First-principles data

formula & space group & case & theory & remark & result \\
\hline
m-hafnium oxide & - & boron interstitial (B_i), spin magnetic moments of 0 and 1 μB in charge states +3 and +2, respectively, metastable in charge state +2 & DD-r2SCAN & one charge is never the lowest (negative U); the host also self-traps holes; such values missed their lab check & 0 K emission peak width (FWHM) for capture of a VBM hole by the +2 charge state 0.55 eV \\
4H-silicon carbide & - & platinum replacing silicon (Pt_Si), hexagonal Si site, spin moment 3 μB in charge state -1 and 2 μB in charge state -2 & DFT-HSE06 & such values missed their lab check & 0 K emission peak width (FWHM) for capture of a VBM hole by the -2 charge state 0.32 eV \\
β-silicon nitride & P6_3/m & oxygen replacing nitrogen (O_N), 3-fold Si-coordinated N site, mean distance 1.74 Å, total magnetic moment 1 μB for q = -2 and 0 μB for q = -3, metastable configuration for q = -3 & DFT-HSE06 & it has rearranged away from the named sites; one charge is never the lowest (negative U); such values missed their lab check & 0 K emission peak width (FWHM) for capture of a VBM hole by the -3 charge state 0.62 eV \\
zinc-blende SiGe & F-43m & Pt on Si's site, an ordered alloy, net spin 2 μB at charge 0 and 1 μB at charge -1 & DFT-r2SCAN & the same atoms are lower as another defect; the spin is unsure; a lower electronic state was found; such values missed their lab check & 0 K emission peak width (FWHM) for capture of a VBM hole by the -1 charge state 0.09 eV \\
monoclinic zirconia & - & tellurium replacing oxygen (Te_O), 3-fold Zr-coordinated O site, mean distance 2.09 Å, total magnetic moment 1 μB for q = +3 and 0 μB for q = +2, metastable configuration for q = +3 & HISS & it has rearranged away from the named sites; one charge is never the lowest (negative U); the host also self-traps holes; such values missed their lab check & 0 K emission peak width (FWHM) for capture of a VBM hole by the +2 charge state 0.49 eV \\
quartz (silica) & P3_221 & iridium interstitial (Ir_i), spin magnetic moments of 1 and 2 μB in charge states +2 and +1, respectively, metastable in charge state +1 & DFT-HSE06 & a lower electronic state was found; such values missed their lab check & 0 K emission peak width (FWHM) for capture of a CBM electron by the +2 charge state 0.63 eV; 0 K emission peak width (FWHM) for capture of a VBM hole by the +1 charge state 0.53 eV \\
c-silicon & - & tantalum interstitial (Ta_i), spin-polarized, total moment 2 μB at charge state +1 and 1 μB at charge state 0 & DFT-r2SCAN & the spin is unsure; such values missed their lab check & 0 K emission peak width (FWHM) for capture of a CBM electron by the +1 charge state 0.09 eV; 0 K emission peak width (FWHM) for capture of a VBM hole by the 0 charge state 0.09 eV \\
wurtzite aluminum nitride & - & carbon interstitial (C_i), spin magnetic moments of 1 and 0 μB in charge states -1 and -2, respectively, metastable in charge state -2 & DD-r2SCAN & such values missed their lab check & 0 K emission peak width (FWHM) for capture of a VBM hole by the -2 charge state 0.58 eV \\
cubic diamond (carbon) & - & substitutional hafnium (Hf_C), spin-polarized, total moment 1 μB at charge state +1 and 0 μB at charge state 0 & DFT-r2SCAN & such values missed their lab check & 0 K emission peak width (FWHM) for capture of a CBM electron by the +1 charge state 0.23 eV \\
wurtzite gallium nitride & P6_3mc & tungsten interstitial (W_i), spin magnetic moments of 0 and 1 μB in charge states +4 and +3, respectively, metastable in charge state +3 & HISS & such values missed their lab check & 0 K emission peak width (FWHM) for capture of a VBM hole by the +3 charge state 0.42 eV \\
α-alumina & - & iridium interstitial (Ir_i), spin magnetic moments of 0 and 1 μB in charge states +3 and +2, respectively, metastable in charge state +2 & HISS & the same atoms are lower as another defect; such values missed their lab check & 0 K emission peak width (FWHM) for capture of a CBM electron by the +3 charge state 0.85 eV; 0 K emission peak width (FWHM) for capture of a VBM hole by the +2 charge state 0.83 eV \\
β-gallium oxide & - & tellurium replacing oxygen (Te_O), O site type: 3 × Ga at mean 1.91 Å, spin polarization 1 μB at q = +1 and 0 μB at q = 0 & HISS & one charge is never the lowest (negative U); such values missed their lab check & 0 K emission peak width (FWHM) for capture of a CBM electron by the +1 charge state 0.48 eV \\
InGaZnO4 (IGZO) & P2/m & nitrogen interstitial (N_i), cation-ordered structure, total magnetic moment 2 μB for q = +1 and 1 μB for q = 0, metastable configuration at q = +1 & DD-r2SCAN & one charge is never the lowest (negative U); such values missed their lab check & 0 K emission peak width (FWHM) for capture of a VBM hole by the 0 charge state 0.51 eV \\